ωB97M-V/SMD//B3LYP-D4 with no outer waters predicts that [MoCl5(H2O)](aq) (oct., spin mult. 2) has a lowest Wiberg bond order from Mo to Cl of 0.78, a highest Wiberg bond order from Mo to Cl of 0.99 and a Wiberg bond order from Mo to water of 0.30.
DFT (PBEsol) predicts that N4Si3 (P6_3/m) (β-Si3N4 structure, uniaxial compression along [0001], all other stress components relaxed) (remark: not checked against measurements; in r2SCAN an instability sets in before the peak) has an ideal compressive strength (first peak of the true stress) of 221.2 GPa and an engineering compressive strain at the peak stress of 24 %.
PBE0-D3(BJ)//ωB97X-D3(BJ) gives the gas-phase ligand exchange Pt(CH3)2(CO)2 + Zn(C2H5)2 → Pt(C2H5)(CH3)(CO)2 + Zn(C2H5)(CH3) (remark: not checked against measurements) a reaction enthalpy at 298 K of -10.8 kJ/mol.
ωB97M-V/C-PCM//B3LYP-D4 gives the aqueous cleavage of the Ti-N bond of Ti(OOH)(OH)2-NHTi(OH)3 (a cluster model of titanium nitride in peroxide) by HF2⁻ (3 further explicit waters, etchant at 1 mol/L, a path on which the metal first binds the new group) (remark: this method missed its lab check; includes the metal's uptake of water; the metal may hold too few waters; forms with a further bridge, which can be much lower, were left out) a Gibbs energy of the product complex relative to the separated reactants (25 °C) of -89.3 kJ/mol.